Simulation summary

1. SiH2Cl2/GaSb(110), clean surface, non-dissociative adsorption, θ = 0.63 nm⁻²: r²SCAN+rVV10 (remark: at best metastable, as a reacted form is lower in r2SCAN+rVV10) shortest Cl-Ga bond length between adsorbate and surface 2.94 Å, largest Δr(Si–Cl) upon adsorption 0.032 Å, largest Δr(Si–H) upon adsorption -0.004 Å
2. coherent Rh(111)/Ru(0001) interface doped with W, replacing rhodium 1.1 Å away from the interface, one solute atom every 0.75 nm², ruthenium strained -0.6% and -0.6% to fit a 1:1 ratio of surface cells at 0° rotation: DFT (r2SCAN) (remark: not checked against measurements; an idealized interface, with no sites tried inside the Ru) segregation energy relative to a substitutional site in bulk Rh (negative = favorable segregation) 0.34 eV
3. InGaZnO4 (amorphous, surface OH: 6.9 nm⁻²), band of the bend of OH bonded to Ga and W (the 3rd highest in wavenumber of 3 such; one mode per cell) at the reacting site after the step O-WF5* + H2O → O-WF4(OH)* + HF (earlier: WF6 binds at O-H and loses F as HF), cell area 1.2 nm²: DFT-PBEsol (remark: not checked against measurements; one small patch, and a learned potential made the glass; the product may have lower forms; rough, from few k-points) IR intensity per cell summed over both in-plane directions 16 km/mol
4. In-Ga-Zn oxide (amorphous, 2:3:1 metal atomic ratio), O atom (neighbours Ga at 1.92 Å (which has 4 O), Ga at 2.15 Å (5 O), In at 2.17 Å (5 O), In at 2.26 Å (6 O)), defect-free, melt-quenched sample 7, broadened by 1 eV, energy scale aligned to the experimental peak of ZnO: r²SCAN with half a core hole (remark: not checked against measurements; a learned potential made the glass) maximum cross-section σ_max of the 1st of 4 O K-edge absorption peaks 1.03 Mb, absolute height of the 2nd of 4 peaks in the oxygen K-edge absorption spectrum 0.93 Mb, O K-edge absorption cross section at the 3rd of 4 peaks 1.01 Mb, oxygen K-edge X-ray absorption cross section at peak 4 of 4 0.50 Mb
5. bare Ge(100)-p(2×2) surface with asymmetric dimers, one impact of a neutral 50 eV Ar atom, θ_i = 0°, aim point 0.1 Å off the centre of the largest gap between the top atoms, impact parameters 1.88 Å to Ge (1.6 Å below the top) and 0.26 Å to Ge (3.0 Å below the top), T = 0 K, at the instant of maximum force on the projectile: RPBE on r²SCAN geometries (remark: not checked against measurements; one trajectory, not a mean) potential energy relative to the slab at rest and the projectile at infinity 33.67 eV
6. hydroxylated (001) surface of monoclinic HfO2 with 7.6 bridging OH groups per nm², surface O atom (bonded to H and 2 Hf; donating an H bond to Br; 0.2 Å below the adsorbate-free surface's top heavy atom) beside reacted HBr (split into Br (on Hf) and H (on O)), surface coverage 0.95 nm⁻²: r²SCAN ΔSCF on r²SCAN+rVV10 geometries (remark: its lab check passed, but had no case like this; other products may be lower) binding energy E_b of the oxygen 1s level with respect to the vacuum level of the surface without adsorbates (calibrated to one measured line) 536.79 eV, O 1s binding energy shift relative to the substrate peak 1.49 eV, initial-state component of the O 1s binding energy shift with respect to the substrate line 0.56 eV, final-state contribution to the O 1s core-level shift relative to the substrate peak 0.93 eV
7. H at an interstitial site in amorphous In-Sn-Zn oxide (In:Sn:Zn = 4:1:1 at. ratio), averaged across samples: DD-PBE0 (remark: a learned potential made the glass; the activation energy is too high, to judge by measurements on In-Ga-Zn oxides) minimax barrier for long-range diffusion starting at the lowest-energy site, charge state +1 1.35 eV
8. the reaction Al(N(CH3)2)Cl2* → Al(N(CH3)2)Cl* + Cl* on Al/Cu-terminated θ-CuAl2(101): RPBE//rev-vdW-DF2 (remark: this method puts whole depositions too far uphill) reaction energy E_rxn, non-interacting separate adsorbates 0.10 eV
9. zinc-blende gallium(III) arsenide in No. 216, N_As–Sn_Ga pair, charge 0, spin 1/2, about C3v symmetry, nucleus: As with 3 Ga at 2.45 to 2.46 Å and 1 Sn at 2.67 Å, 4.31 Å from the atom with the most spin, mean of 3 alike: hybrid DFT (HSE06) eQV_zz/h at the ⁷⁵As nucleus 48.4 MHz, EFG asymmetry (V_xx − V_yy)/V_zz 0.10, Voronoi spin population of the atom 0.084 electrons, s-orbital spin population in the atom's PAW sphere 0.006 electrons, p-orbital spin population in the atom's PAW sphere 0.037 electrons, atomic d spin population ρ_d (PAW sphere) 0.001 electrons
10. uncovered (110) face of tantalum, W atom (in ClW; bonded to Cl, and to 4 Ta of the surface) of reacted WCl5 (split into ClW (on Ta) and 4 × Cl (on Ta)), surface coverage 0.81 nm⁻²: r²SCAN ΔSCF on r²SCAN+rVV10 geometries (remark: not checked against measurements; other products may be lower; less sure for a transition metal in a compound) XPS chemical shift of W 4f7/2 vs. W bonded to 6 F in WF6(g) (adsorbate-free surface work function added) -10.53 eV, initial-state W 4f7/2 binding energy shift (vs. W bound to 6 F in gaseous WF6, work function of the adsorbate-free surface added) -6.21 eV, final-state (FS) term of the W 4f7/2 CLS (ref. W bound to 6 F in WF6 gas, adsorbate-free surface WF added) -4.32 eV
11. bare Si(100) in the p(2×2) buckled-dimer reconstruction, N atom (bonded to 2 C and Hf; one of 2 alike) of intact adsorbed Hf(NEtMe)4, surface coverage 0.42 nm⁻²: r²SCAN ΔSCF on r²SCAN+rVV10 geometries (remark: not checked against measurements) XPS chemical shift of N 1s referenced to N bonded to 2 C and one Hf in TEMAHf vapor 0.25 eV, initial-state contribution to the N 1s core-level shift relative to N bonded to 2 C and Hf in gas-phase Hf(NEtMe)4 1.68 eV, final-state term ΔE_final of the N 1s binding-energy shift from N with 2 C and one Hf as nearest neighbours in Hf(NEtMe)4 vapour -1.43 eV
12. Si-rich hydrogenated amorphous silicon nitride (a-SiN:H, 13 at.% H, Si52N56H16 supercell), reaction Si-N + HCl → Si-Cl + H-N of one molecule with one Si-N bond, for the bond with the lowest-energy transition state found: rev-vdW-DF2 on r²SCAN+rVV10 geometries (remark: barely checked against measurements; the glass is a bond-switching model; probably about 0.2 eV too low, to judge by coupled cluster on molecules; the attacked bond doesn't fully break) transition-state energy above the molecule's lowest state beside the bond 0.14 eV
13. 3C-silicon carbide, Ni_Si, 3C polytype, charge +1, spin 1/2, about C3v symmetry, nucleus: C with 4 Si at 1.88 to 1.89 Å, 4.72 Å from the atom with the most spin, mean of 3 alike: r²SCAN on HSE06 geometries (remark: in a test radical the isotropic part was over 25% off the all-electron value) A_iso(¹³C) 10.8 MHz, b(¹³C) (where A∥ = a + 2b) 2.84 MHz
14. ruthenium metal in No. 194, substrate-free layer, 1.17 nm thick, parallel to the (10-10) plane, 10-layer slab, Ru-terminated on both sides with an as-cut outer interlayer spacing of 0.78 Å, ordered F adlayer on the top surface at 8.7 atoms/nm²: DFT (r2SCAN) (remark: magnetic here, unlike the bulk, perhaps spuriously; functionals differ widely on its moments) DOS(E_F) normalised by the number of atoms in the conductor 0.931 states/(eV atom)
15. CuAu-ordered GaAlAs2 in P-4m2, Re on Ga's site, an ordered alloy: hybrid DFT (HSE06) (remark: spin-orbit coupling matters here, and is left out; less sure for a partly filled d or f shell) (+/0) thermodynamic transition level above the valence band edge 0.56 eV, (+/0) thermodynamic transition level below the conduction band edge 1.29 eV
16. C dangling bond (backed by three C, a C on a Si site of the top layer) with Al in place of the C near the interface of SiO2 on the polar faces of 4H-SiC (model 4), 1.1 Å deep in 4H-SiC, interface 1, Si-face (0001) 4H-SiC/SiO2: hybrid DFT (HSE06) (remark: one site in one model; shallow levels aren't counted) charge state stable throughout the bandgap of 4H-SiC 0.00 e
17. an O vacancy near the interface of Al2O3 on Ga-terminated GaAs(001), 4.7 Å into the amorphous Al2O3 from interface 2, the lower cation-terminated (001) face of GaAs against Al2O3, at a site bonded to 4 Al: HISS (remark: one site in one model; a metastable level in HSE06; the same calculation in HSE06 missed its lab check) +1/0 CTL relative to the GaAs VBM 1.25 eV
18. hydroxylated α-Al2O3(0001) (15.3 bridging OH/nm²), band of the O-H stretch of hydrogen-bonded OH bonded to two Al (the higher in wavenumber of 2 such; one mode per cell) at the reacting site after the step O-SiMe3* + AlMe3 → O-AlMe2* + SiMe4 (earlier: SiMe3(NMe2) binds at O-H and loses NMe2 as HNMe2), cell area 1.4 nm²: DFT-PBEsol (remark: such values missed their lab check in r2SCAN+rVV10; the product may have lower forms) band position (harmonic approximation) 3679 cm-1
19. rhodium metal in No. 225, substrate-free layer, 1.21 nm thick, parallel to the (110) plane, 9 layers of atoms, upper face decorated with ordered nitrogen adatoms at an areal density of 9.8 nm⁻²: DFT (r2SCAN) (remark: not checked against measurements; magnetic here, unlike the bulk, perhaps spuriously) E_ads per N atom (vs. ½ N2, negative = exothermic, ZPE excluded) -0.05 eV
20. wurtzite Al0.67Sc0.33N(0001) film sandwiched between two Pt(111) electrodes under short-circuit boundary conditions, 8 cation planes thick, ordered alloy with zigzag chains of the rarer cation, fcc Pt strained to fit the film, single domain, with 1/3 O added for each outermost cation at its top interface, polarized away from the top interface: spin-polarized r²SCAN+rVV10 on geometries relaxed without spin (remark: the same calculation in HSE06 missed its lab check; an interface reacted) electron Schottky barrier height with polarization pointing away from the interface 1.51 eV, E_C − E_F at the interface that the polarisation points towards 2.23 eV, depth of the valence-band maximum below the electrode Fermi level (P away from the interface) 1.91 eV, p-type Schottky barrier with polarisation pointing towards the interface 1.19 eV
21. (10-10) face of α-quartz SiO2 carrying 7.6 vicinal silanol groups per nm², etch step (*O)Si(OH)3 + H2O(g) → *OH + Si(OH)4(g) (H2O breaking the last Si-O back bond, with a neighbouring group of the surface as the proton's relay; once the site has reacted with 2 H2O), 1.31 nm² surface cell: transition-state theory on HSE06-D3(BJ)//r²SCAN+rVV10 (remark: r2SCAN+rVV10 missed its lab check on barriers) decadic logarithm of the barrier-crossing frequency per vacant site in s⁻¹ from the gas at 1 Torr and 250 °C -11.0, decadic logarithm of the barrier-crossing frequency per vacant site in s⁻¹ from the gas at 1 Torr and 600 °C -6.1, log10(k/s⁻¹) for barrier crossing from the adsorbed state at 25 °C -20.6, log10(k/s⁻¹) for barrier crossing from the adsorbed state at 250 °C -6.4, log10(k/s⁻¹) for barrier crossing from the adsorbed state at 600 °C 1.1
22. rutile GeO2 in P42/mnm, K migration by the interstitial mechanism, path: the lowest for long-range travel along one line, charge +1: DFT (r2SCAN) (remark: not checked against measurements) lowest principal component of the activation elastic dipole tensor, transition state minus the orientation average of the ground state (positive if the crystal expands) -0.2 eV, second-largest eigenvalue of the migration dipole tensor P_sad − ⟨P_gs⟩, ground state averaged over its orientations, positive sign for dilation 1.9 eV, largest eigenvalue of ΔP_ij = P_ij(saddle) − ⟨P_ij(ground state)⟩ averaged over orientations (positive for lattice expansion) 3.5 eV
23. reaction SiH2Cl2* → SiH2Cl* + Cl* on Si-terminated NbSi2(10-12) precovered with 3.9 N(CH3)2 per nm², surface cell area 1.53 nm²: harmonic transition-state theory on optB88-vdW//rev-vdW-DF2 (remark: the same calculation in rev-vdW-DF2 missed its lab check on clean surfaces' barriers; the barrier may be far too high, as the path may not begin at the reactant's lowest pose; the layer rearranges into a higher form than its reference, and a lower one may exist; getting through the layer probably has a higher barrier; the saddle is mainly another motion than the bond's breaking; further bonds break past the saddle) log10 of the reactive sticking coefficient at 300 °C, neglecting site blocking by the layer -5.2
24. the aqueous reaction HCl + ZrF3(OSi(OH)3) → Si(OH)4 + ZrF3Cl, undissociated molecules at 1 mol/L in pure water, no explicit solvent: ωB97M-V/C-PCM//B3LYP-D4 (remark: checked against only a few measurements) ΔG at 25 °C -8.9 kJ/mol